Calculations on germanium and cerium co-doped ZrO2, antipolar orthorhombic phase (Pbca), at 3.12% and 3.12% of cation sites, respectively (zero stress, one Zr30GeCeO64 special quasirandom structure (SQS)) with r2SCAN+rVV10 (remark: not checked against measurements) yield a shortest edge of the pseudocubic cell of 5.041 Å, a middle edge of the pseudocubic cell of 5.088 Å and a longest edge of the pseudocubic cell of 5.255 Å.

Calculations on an ordered monolayer of the phosphonic acid C2H7O3P (R-PO(OH)2 → RPO3H* + ½ H2, R = ethyl) on unmodified RuAl (110) surface (molecular coverage 3.99 nm⁻², 1 per periodic cell) with rev-vdW-DF2 (remark: this kind of calculation missed its lab check; r2SCAN+rVV10's magnetism here may be an artefact) yield a monolayer thickness (from the uncoated surface's top atom to the molecules', not counting H) of 4.4 Å.

Calculations on oxygen vacancy with incorporated sulfur near the interface between amorphous HfO2 and the amorphous InGaZnO4 beneath it (distance from interface 1 into the amorphous HfO2: 5.7 Å) with HSE06 hybrid DFT (remark: one site in one model; a metastable level; the defect moves or rebonds away from this site; includes a wider rearrangement of the stack; this method missed its lab check) yield a transition level above valence band of amorphous InGaZnO4 (+1/0) of 2.39 eV.

Calculations on the band of the antisymmetric Si-N stretch of NH bonded to two Si (one mode per cell) at the reacting site after the step N-H* + HfBr4 → N-HfBr3* + HBr on β-Si3N4(0001) with 6.0 NH2 and 6.0 NH per nm² (1.5 nm² cell) with rev-vdW-DF2 (remark: such values missed their lab check in r2SCAN+rVV10; the product may have lower forms) yield a harmonic wavenumber of 947 cm-1.